Computed values

Si7C [P3m1] | GFN1-xTB (tight binding) | DOS near EF (about ±0.4 eV): 0.097 states/eV per atom | ΔH_mix from the P63/mmc end members C and Si: 188.4 meV/atom
ZrGa2-type Al2Ti, neutral Ti monovacancy, 36-atom cell | BLYP | DOS near EF (about ±0.4 eV): 0.504 states/eV per atom
A15 SnZr3 [Pm-3n] | r2SCAN+rVV10 | DOS near EF (about ±0.4 eV): 1.175 states/eV per atom
Al8C3N4 [R-3m], neutral Al on the C site (6-fold site), 45-atom cell | DFT (PBEsol) | DOS near EF (about ±0.4 eV): 0.085 states/eV per atom